Compound	Case	Method	Remark	Dissociation energy at 0 K [eV]
the gas-phase dissociation Co(CO)3 → Co(CO)2 + CO	-	B2GP-PLYP-D3(BJ)//ωB97X-D3(BJ)	not checked against measurements; the double hybrid and the other functionals disagree; spin-contaminated	0.31
splitting of a free AlCl(SH) molecule into neutral Al(SH) and Cl fragments	-	ωB97M-V//ωB97X-D3(BJ)	not checked against measurements	3.17
Ta + Cl dissociation channel of the isolated TaCl molecule	-	B2GP-PLYP-D3(BJ)//ωB97X-D3(BJ)	not checked against measurements; a ground state's spin is unsure; spin-contaminated; an atom's spin-orbit lowering may be too small	4.26
gas-phase dissociation BH3(SMe2) → BH3 + Me2S	-	B2GP-PLYP-D3(BJ)//ωB97X-D3(BJ)	not checked against measurements	1.00
the gas-phase dissociation BF3 → BF2 + F	-	ωB97M-V//ωB97X-D3(BJ)	not checked against measurements	7.34
splitting of a free NbI5 molecule into neutral NbI4 and I fragments	-	ωB97M-V//ωB97X-D3(BJ)	not checked against measurements; far from the other functionals	1.03
gas-phase dissociation Mo(NtBu)2(NH2) → Mo(NtBu)2 + NH2	-	r2SCAN-D4//ωB97X-D3(BJ)	not checked against measurements; a ground state's spin is unsure	3.95
splitting of a free BOF molecule into neutral BF and O fragments	-	ωB97M-V//ωB97X-D3(BJ)	not checked against measurements	7.36
gas-phase dissociation Al(NMe2) → Al + NMe2	-	CCSD(T)//ωB97X-D3(BJ)	not checked against measurements	3.81
splitting of a free SiCl2Br2 molecule into neutral SiCl2Br and Br fragments	-	r2SCAN-D4//ωB97X-D3(BJ)	not checked against measurements	3.76
reaction SiCl2(AsH3)(g) → SiCl2(g) + AsH3(g)	-	ωB97M-V//ωB97X-D3(BJ)	not checked against measurements	0.15
the gas-phase dissociation CF3CH2 → CH2=CF2 + F	parent molecule: 2,2,2-trifluoroethyl radical	PBE0-D3(BJ)//ωB97X-D3(BJ)	not checked against measurements	2.69
gas-phase dissociation SiMeI3 → SiI3 + CH3	-	ωB97M-V//ωB97X-D3(BJ)	not checked against measurements	3.70
Nb + S dissociation channel of the isolated NbS molecule	-	ωB97M-V//ωB97X-D3(BJ)	not checked against measurements	5.17
splitting of a free AlH2Cl molecule into neutral AlHCl and H fragments	-	CCSD(T)//ωB97X-D3(BJ)	not checked against measurements	3.58
splitting of a free TaHCl4 molecule into neutral TaCl4 and H fragments	-	CCSD(T)//ωB97X-D3(BJ)	not checked against measurements	2.48